First-principles data

Task: estimate the r2SCAN meta-GGA result for SrAu6Zn (P4/mmm).
Answer: plasma frequency ωp 5.24 eV, RMS Fermi velocity 8.04 ×10⁵ m/s, ρ0 × λ 15.6 ×10⁻¹⁶ Ω m², minimum plasma frequency 5.21 eV, highest plasma frequency ωp in any direction 5.26 eV and ρ0λ along the best axis 14.4 ×10⁻¹⁶ Ω m²

Task: estimate the r2SCAN meta-GGA result for Ti5Bi intermetallic (Cmmm).
Answer: plasma frequency ωp 1.99 eV, RMS Fermi velocity 1.82 ×10⁵ m/s, ρ0 × λ 24.4 ×10⁻¹⁶ Ω m², minimum plasma frequency 1.48 eV, highest plasma frequency ωp in any direction 2.29 eV and ρ0λ along the best axis 19.6 ×10⁻¹⁶ Ω m²

Q: What does r2SCAN meta-GGA give for SrMgIn intermetallic (P4/nmm)?
A: The plasma frequency ωp is 3.78 eV, the RMS Fermi velocity is 5.56 ×10⁵ m/s, the ρ0 × λ is 20.1 ×10⁻¹⁶ Ω m², the minimum plasma frequency is 1.88 eV, the highest plasma frequency ωp in any direction is 4.44 eV and the ρ0λ along the best axis is 14.7 ×10⁻¹⁶ Ω m².

Q: What does r2SCAN meta-GGA give for YScSeS (R3m)?
A: The plasma frequency ωp is 1.30 eV, the RMS Fermi velocity is 3.16 ×10⁵ m/s, the ρ0 × λ is 96.7 ×10⁻¹⁶ Ω m², the minimum plasma frequency is 1.06 eV, the highest plasma frequency ωp in any direction is 1.40 eV and the ρ0λ along the best axis is 82.2 ×10⁻¹⁶ Ω m².

Task: estimate the r2SCAN meta-GGA result for SrCuGa3 intermetallic (Cmcm).
Answer: plasma frequency ωp 5.73 eV, RMS Fermi velocity 8.61 ×10⁵ m/s, ρ0 × λ 13.5 ×10⁻¹⁶ Ω m², minimum plasma frequency 5.19 eV, highest plasma frequency ωp in any direction 6.35 eV and ρ0λ along the best axis 11.2 ×10⁻¹⁶ Ω m²

Q: What does r2SCAN meta-GGA give for La2ScPt3Al4 intermetallic (P-4m2)?
A: The plasma frequency ωp is 3.81 eV, the RMS Fermi velocity is 4.14 ×10⁵ m/s, the ρ0 × λ is 15.1 ×10⁻¹⁶ Ω m², the minimum plasma frequency is 1.82 eV, the highest plasma frequency ωp in any direction is 4.49 eV and the ρ0λ along the best axis is 11.1 ×10⁻¹⁶ Ω m².

Q: What does r2SCAN meta-GGA give for HoAu (Pm-3m)?
A: The plasma frequency ωp is 5.74 eV, the RMS Fermi velocity is 7.86 ×10⁵ m/s and the ρ0 × λ is 12.1 ×10⁻¹⁶ Ω m².

Task: estimate the r2SCAN meta-GGA result for Y2CoGe4 (Amm2).
Answer: plasma frequency ωp 3.69 eV, RMS Fermi velocity 4.77 ×10⁵ m/s, ρ0 × λ 17.9 ×10⁻¹⁶ Ω m², minimum plasma frequency 2.37 eV, highest plasma frequency ωp in any direction 4.48 eV and ρ0λ along the best axis 12.4 ×10⁻¹⁶ Ω m²

Q: What does r2SCAN meta-GGA give for Ni4Pd5Cu (P4/mmm)?
A: The plasma frequency ωp is 6.03 eV, the RMS Fermi velocity is 4.04 ×10⁵ m/s, the ρ0 × λ is 7.62 ×10⁻¹⁶ Ω m², the minimum plasma frequency is 5.47 eV, the highest plasma frequency ωp in any direction is 6.29 eV and the ρ0λ along the best axis is 6.29 ×10⁻¹⁶ Ω m².

Task: estimate the r2SCAN meta-GGA result for Ta2NbAu2 (I4/mmm).
Answer: plasma frequency ωp 4.11 eV, RMS Fermi velocity 4.25 ×10⁵ m/s, ρ0 × λ 13.0 ×10⁻¹⁶ Ω m², minimum plasma frequency 3.35 eV, highest plasma frequency ωp in any direction 4.44 eV and ρ0λ along the best axis 11.2 ×10⁻¹⁶ Ω m²

Q: What does r2SCAN meta-GGA give for neptunium antimonide (Np2Sb) (P63/mmc)?
A: The plasma frequency ωp is 2.40 eV, the RMS Fermi velocity is 1.80 ×10⁵ m/s, the ρ0 × λ is 16.0 ×10⁻¹⁶ Ω m², the minimum plasma frequency is 1.90 eV, the highest plasma frequency ωp in any direction is 2.62 eV and the ρ0λ along the best axis is 13.1 ×10⁻¹⁶ Ω m².

Task: estimate the r2SCAN meta-GGA result for Sc4PtZn3 intermetallic (P4/mmm).
Answer: plasma frequency ωp 4.43 eV, RMS Fermi velocity 4.54 ×10⁵ m/s, ρ0 × λ 12.2 ×10⁻¹⁶ Ω m², minimum plasma frequency 3.85 eV, highest plasma frequency ωp in any direction 4.69 eV and ρ0λ along the best axis 11.2 ×10⁻¹⁶ Ω m²

Q: What does r2SCAN meta-GGA give for NdPtSn intermetallic (P-62m)?
A: The plasma frequency ωp is 2.53 eV, the RMS Fermi velocity is 4.45 ×10⁵ m/s, the ρ0 × λ is 35.1 ×10⁻¹⁶ Ω m², the minimum plasma frequency is 2.03 eV, the highest plasma frequency ωp in any direction is 3.32 eV and the ρ0λ along the best axis is 20.4 ×10⁻¹⁶ Ω m².

Task: estimate the r2SCAN meta-GGA result for CsOsIrP2 (I-4m2).
Answer: plasma frequency ωp 2.80 eV, RMS Fermi velocity 5.64 ×10⁵ m/s, ρ0 × λ 36.7 ×10⁻¹⁶ Ω m², minimum plasma frequency 0.53 eV, highest plasma frequency ωp in any direction 3.41 eV and ρ0λ along the best axis 25.0 ×10⁻¹⁶ Ω m²

Q: What does r2SCAN meta-GGA give for sodium gold plutonium sulfide (Na4AuPu3S8) (C2/m)?
A: The plasma frequency ωp is 0.91 eV, the RMS Fermi velocity is 1.51 ×10⁵ m/s, the ρ0 × λ is 93.5 ×10⁻¹⁶ Ω m², the minimum plasma frequency is 0.18 eV, the highest plasma frequency ωp in any direction is 1.45 eV and the ρ0λ along the best axis is 37.3 ×10⁻¹⁶ Ω m².

Task: estimate the r2SCAN meta-GGA result for VCoNi2 intermetallic (Amm2).
Answer: plasma frequency ωp 1.94 eV, RMS Fermi velocity 1.50 ×10⁵ m/s, ρ0 × λ 21.6 ×10⁻¹⁶ Ω m², minimum plasma frequency 1.63 eV, highest plasma frequency ωp in any direction 2.17 eV and ρ0λ along the best axis 17.7 ×10⁻¹⁶ Ω m²

Q: What does r2SCAN meta-GGA give for SrCaGa2Sn2 intermetallic (P63/mmc)?
A: The plasma frequency ωp is 1.47 eV, the RMS Fermi velocity is 4.80 ×10⁵ m/s, the ρ0 × λ is 117 ×10⁻¹⁶ Ω m², the minimum plasma frequency is 1.41 eV, the highest plasma frequency ωp in any direction is 1.58 eV and the ρ0λ along the best axis is 111 ×10⁻¹⁶ Ω m².

Task: estimate the r2SCAN meta-GGA result for platinum chromium rhodium oxide (PtCrRhO6) (P-31c).
Answer: plasma frequency ωp 1.60 eV, RMS Fermi velocity 1.34 ×10⁵ m/s, ρ0 × λ 28.7 ×10⁻¹⁶ Ω m², minimum plasma frequency 1.08 eV, highest plasma frequency ωp in any direction 1.81 eV and ρ0λ along the best axis 23.5 ×10⁻¹⁶ Ω m²

Task: estimate the r2SCAN meta-GGA result for iron cobalt aluminum germanide (FeCoAlGe) (F-43m).
Answer: plasma frequency ωp 3.61 eV, RMS Fermi velocity 5.53 ×10⁵ m/s and ρ0 × λ 21.7 ×10⁻¹⁶ Ω m²

Task: estimate the r2SCAN meta-GGA result for Ba3Sr3Au4 intermetallic (Amm2).
Answer: plasma frequency ωp 2.20 eV, RMS Fermi velocity 3.04 ×10⁵ m/s, ρ0 × λ 32.4 ×10⁻¹⁶ Ω m², minimum plasma frequency 1.95 eV, highest plasma frequency ωp in any direction 2.42 eV and ρ0λ along the best axis 27.9 ×10⁻¹⁶ Ω m²

Task: estimate the r2SCAN meta-GGA result for magnesium nickel rhodium nitride (MgNi2RhN) (P4/mmm).
Answer: plasma frequency ωp 4.23 eV, RMS Fermi velocity 3.23 ×10⁵ m/s, ρ0 × λ 9.39 ×10⁻¹⁶ Ω m², minimum plasma frequency 3.98 eV, highest plasma frequency ωp in any direction 4.69 eV and ρ0λ along the best axis 7.65 ×10⁻¹⁶ Ω m²

Task: estimate the r2SCAN meta-GGA result for Ta2Cu intermetallic (I4/mcm).
Answer: plasma frequency ωp 3.57 eV, RMS Fermi velocity 3.56 ×10⁵ m/s, ρ0 × λ 14.7 ×10⁻¹⁶ Ω m², minimum plasma frequency 3.49 eV, highest plasma frequency ωp in any direction 3.71 eV and ρ0λ along the best axis 13.6 ×10⁻¹⁶ Ω m²

Task: estimate the r2SCAN meta-GGA result for Y2Pt2In intermetallic (P4/mbm).
Answer: plasma frequency ωp 4.35 eV, RMS Fermi velocity 5.21 ×10⁵ m/s, ρ0 × λ 15.1 ×10⁻¹⁶ Ω m², minimum plasma frequency 4.22 eV, highest plasma frequency ωp in any direction 4.61 eV and ρ0λ along the best axis 13.1 ×10⁻¹⁶ Ω m²

Q: What does r2SCAN meta-GGA give for lanthanum nickel germanide (LaNi3Ge2) (P63/mmc)?
A: The plasma frequency ωp is 4.65 eV, the RMS Fermi velocity is 4.88 ×10⁵ m/s, the ρ0 × λ is 11.6 ×10⁻¹⁶ Ω m², the minimum plasma frequency is 3.77 eV, the highest plasma frequency ωp in any direction is 5.03 eV and the ρ0λ along the best axis is 9.97 ×10⁻¹⁶ Ω m².

Task: estimate the r2SCAN meta-GGA result for copper palladium telluride (CuPdTe2) (C2/m).
Answer: plasma frequency ωp 3.72 eV, RMS Fermi velocity 5.18 ×10⁵ m/s, ρ0 × λ 19.8 ×10⁻¹⁶ Ω m², minimum plasma frequency 3.16 eV, highest plasma frequency ωp in any direction 4.12 eV and ρ0λ along the best axis 17.2 ×10⁻¹⁶ Ω m²

Q: What does r2SCAN meta-GGA give for CuInSn2 (R3m)?
A: The plasma frequency ωp is 6.76 eV, the RMS Fermi velocity is 11.3 ×10⁵ m/s, the ρ0 × λ is 12.6 ×10⁻¹⁶ Ω m², the minimum plasma frequency is 6.15 eV, the highest plasma frequency ωp in any direction is 7.04 eV and the ρ0λ along the best axis is 11.7 ×10⁻¹⁶ Ω m².

Task: estimate the r2SCAN meta-GGA result for Sr6Ga5 intermetallic (Immm).
Answer: plasma frequency ωp 1.84 eV, RMS Fermi velocity 3.18 ×10⁵ m/s, ρ0 × λ 53.9 ×10⁻¹⁶ Ω m², minimum plasma frequency 1.68 eV, highest plasma frequency ωp in any direction 1.96 eV and ρ0λ along the best axis 47.5 ×10⁻¹⁶ Ω m²

Q: What does r2SCAN meta-GGA give for MgCu2-type BaPd2?
A: The plasma frequency ωp is 2.00 eV, the RMS Fermi velocity is 4.13 ×10⁵ m/s and the ρ0 × λ is 57.0 ×10⁻¹⁶ Ω m².

Task: estimate the r2SCAN meta-GGA result for Sr3ZnGa3 (C2/m).
Answer: plasma frequency ωp 2.59 eV, RMS Fermi velocity 3.27 ×10⁵ m/s, ρ0 × λ 26.0 ×10⁻¹⁶ Ω m², minimum plasma frequency 1.94 eV, highest plasma frequency ωp in any direction 3.39 eV and ρ0λ along the best axis 15.8 ×10⁻¹⁶ Ω m²

Task: estimate the r2SCAN meta-GGA result for Mg3RhIr2In3 intermetallic (P-62m).
Answer: plasma frequency ωp 5.26 eV, RMS Fermi velocity 7.12 ×10⁵ m/s, ρ0 × λ 13.3 ×10⁻¹⁶ Ω m², minimum plasma frequency 3.82 eV, highest plasma frequency ωp in any direction 5.85 eV and ρ0λ along the best axis 11.3 ×10⁻¹⁶ Ω m²

Q: What does r2SCAN meta-GGA give for Ti8FeZn3 (P4/mmm)?
A: The plasma frequency ωp is 3.30 eV, the RMS Fermi velocity is 2.92 ×10⁵ m/s, the ρ0 × λ is 14.1 ×10⁻¹⁶ Ω m², the minimum plasma frequency is 1.86 eV, the highest plasma frequency ωp in any direction is 3.82 eV and the ρ0λ along the best axis is 10.5 ×10⁻¹⁶ Ω m².

Task: estimate the r2SCAN meta-GGA result for ScRhSn (P-62m).
Answer: plasma frequency ωp 3.30 eV, RMS Fermi velocity 3.89 ×10⁵ m/s, ρ0 × λ 18.5 ×10⁻¹⁶ Ω m², minimum plasma frequency 2.88 eV, highest plasma frequency ωp in any direction 4.02 eV and ρ0λ along the best axis 12.3 ×10⁻¹⁶ Ω m²